First-principles data

According to r²SCAN+rVV10 and r²SCAN, monoclinic C2H3AgN4 (No. 15) has an electron Frohlich coupling of 3.02, an electron polaron binding of 59 meV, an electron polaron mass of 3.4 m_e, a hole Frohlich coupling of 5.33, a hole polaron binding of 101 meV and a mean longitudinal polar phonon of 19 meV.
At the r²SCAN+rVV10 and r²SCAN level, rhombohedral CdAlBiTe (No. 160) shows an electron Frohlich coupling of 0.070, an electron polaron binding of 1.7 meV, an electron polaron mass of 0.033 m_e, a hole Frohlich coupling of 0.212, a hole polaron binding of 5.0 meV and a hole polaron mass of 0.36 m_e.